First-principles data

r2SCAN+rVV10 gives BaHgBO3 (C2/m) an energy of formation of -2.30 eV/atom.
DFT-r2SCAN gives ScRuTe (F-43m) an energy of formation of -0.70 eV/atom.
DFT-PBEsol gives AlTaTe (P4/nmm) an energy of formation of -0.19 eV/atom.
DFT-r2SCAN gives TiNb2Sn (F-43m) an energy of formation of -0.20 eV/atom.